Calculated properties

r2SCAN predicts that an I dopant on a Te site in rhombohedral Ti$_2$Te$_3$ [R-3] (substituted fraction x = 1/18) has a substitution energy of 0.26 eV.
r2SCAN+rVV10 predicts that a Ni dopant on a Rh site in rhombohedral Sr$_3$InRhO$_6$ [R-3c] (substituted fraction x = 1/4) (remark: doubtful: the run may have ended in a false, metastable or unconverged electronic or spin state) has a substitution energy of 0.26 eV.
MACE-MPA-0 (machine-learned potential) predicts that a Pt dopant on a Fe site in hexagonal CaFe$_6$Ge$_6$ [P6/mmm] (substituted fraction x = 1/18) has a substitution energy of -0.47 eV.
WC predicts that Bi substituting for Si in BaSi2 [P4332] (1 in 32) (remark: doubtful: it includes the strain energy of another functional's geometry) has a substitution energy of 0.63 eV.
MACE-MPA-0 (machine-learned potential) gives a Fe dopant on an Al site in tetragonal Pt$_3$Al [P4/mbm] (substituted fraction x = 1/8) a substitution energy of 2.26 eV.
MACE-MPA-0+D3(BJ) (machine-learned potential) predicts that a Bi dopant on a S site in tetragonal GeS$_2$ [P4$_2$/nmc] (substituted fraction x = 1/16) has a substitution energy of 0.87 eV.
HSE06 gives a Se dopant on a P site (site 1 of 2) in hexagonal Sc$_4$P$_3$Te [P6$_3$/mmc] (substituted fraction x = 1/18) a substitution energy of -0.45 eV.
MACE-MPA-0 (machine-learned potential) predicts that a Pt dopant on a Co site in tetragonal FeCoAl$_2$ [P4/mmm] (substituted fraction x = 1/8) has a substitution energy of -0.79 eV.
rev-vdW-DF2 predicts that a Ti dopant on a Sc site in cubic Sc$_2$Ir$_6$B [Fm-3m] (substituted fraction x = 1/8) (remark: doubtful: it includes the strain energy of another functional's geometry) has a substitution energy of 0.06 eV.
PBEsol gives a S dopant on a Se site (next to 3 Ba, 2 Ca and 1 Sr) in monoclinic Ba$_2$SrCaSe$_4$ [P2/m] (substituted fraction x = 1/24) a substitution energy of -0.16 eV.
HSE06 predicts that a S dopant on a B site (site 2 of 2) in beta-MoB$_2$ (substituted fraction x = 1/16) (remark: doubtful: it includes the strain energy of another functional's geometry) has a substitution energy of 6.32 eV.
r2SCAN gives an In dopant on a Sn site (site 2 of 2) in monoclinic ZrTaSn$_2$S$_8$ [P2/m] (substituted fraction x = 1/4) (remark: doubtful: it includes the strain energy of another functional's geometry) a substitution energy of 0.09 eV.
PET-MAD-S 1.6 (machine-learned potential) predicts that a Be dopant on a Ga site in B2 CoGa [Pm-3m] (substituted fraction x = 1/16) has a substitution energy of 0.00 eV.
SevenNet-l3i5 (machine-learned potential) gives a Ba dopant on a Cs site (site 2 of 3) in tetragonal Cs$_3$KS$_2$ [P-4m2] (substituted fraction x = 1/12) a substitution energy of -1.35 eV.
HSE06 gives Cr substituting for V in Hf2VTe6 [P-1] (1 in 4) (remark: doubtful: it includes the strain energy of another functional's geometry) a substitution energy of 0.71 eV.
r2SCAN gives a Sn dopant on a Pb site (4-fold site) in hexagonal Pb$_7$F$_{12}$Br$_2$ [P-6] (substituted fraction x = 1/14) a substitution energy of 0.53 eV.
r2SCAN+SOC gives a Ga dopant on a Ti site in A15 Ti$_3$Pt (substituted fraction x = 1/24) a substitution energy of -0.07 eV.
r2SCAN gives Sb substituting for Se in ZnIr2Se4 [I41/amd] (1 in 16) a substitution energy of 1.21 eV.
OFR2 gives a Cd dopant on a Ga site (site 1 of 2) in monoclinic In$_3$Ga$_2$Al$_3$As$_8$ [Cm] (substituted fraction x = 1/6) (remark: doubtful: it includes the strain energy of another functional's geometry) a substitution energy of 0.96 eV.
r2SCAN gives a Mo dopant on an As site in monoclinic Co$_2$AsO$_4$Cl [P2$_1$/m] (substituted fraction x = 1/4) a substitution energy of -1.91 eV.
r2SCAN+SOC predicts that a Zn dopant on an In site in tetragonal Y$_2$IrIn [P4/mmm] (substituted fraction x = 1/8) (remark: doubtful: it includes the strain energy of another functional's geometry) has a substitution energy of 0.63 eV.
r2SCAN predicts that Pt substituting for Ir (next to 12 Ir) in RuIr7 [Fm-3m] (1 in 28) has a substitution energy of 0.24 eV.
HSE06 predicts that Ca substituting for Cu in Cu2ZnI4 [I-42m] (1 in 10) (remark: doubtful: it includes the strain energy of another functional's geometry) has a substitution energy of -0.77 eV.
optB88-vdW predicts that Sb substituting for Si (next to 4 Si) in SnGe2Si5 [I-42m] (1 in 25) has a substitution energy of 1.30 eV.
LDA gives a Sb dopant on a P site (site 1 of 2) in monoclinic Al$_3$PAs$_2$ [Pm] (substituted fraction x = 1/8) (remark: doubtful: it includes the strain energy of another functional's geometry) a substitution energy of 1.11 eV.
LDA predicts that a Fe dopant on an Al site (4-fold site) in monoclinic Hf$_2$Zr$_2$Al$_2$C$_5$ [Cm] (substituted fraction x = 1/6) (remark: doubtful: it includes the strain energy of another functional's geometry) has a substitution energy of 1.21 eV.
PBEsol predicts that Zr substituting for Ta (site 2 of 2) in HfTa2NbC4 [Pmm2] (1 in 8) has a substitution energy of -0.63 eV.
r2SCAN+D3(BJ) predicts that Ga substituting for Pt in Zr2PtS6 [P-3m1] (1 in 4) has a substitution energy of 0.32 eV.
r2SCAN+rVV10 predicts that a Mn dopant on a Nb site in hexagonal NbAu$_2$ [P6/mmm] (substituted fraction x = 1/9) (remark: doubtful) has a substitution energy of 0.40 eV.
WC gives a Lu dopant on a Sr site in orthorhombic CsSrCO$_3$F [Amm2] (substituted fraction x = 1/4) (remark: doubtful: it includes the strain energy of another functional's geometry) a substitution energy of 2.56 eV.
MACE-MPA-0 (machine-learned potential) predicts that an Y dopant on a Ba site in monoclinic BaCa$_2$Mg [C2/m] (substituted fraction x = 1/8) has a substitution energy of 0.23 eV.
r2SCAN+SOC gives a P dopant on a S site in trigonal Pd$_2$InS$_3$ [P-3m1] (substituted fraction x = 1/18) (remark: doubtful: it includes the strain energy of another functional's geometry) a substitution energy of 0.31 eV.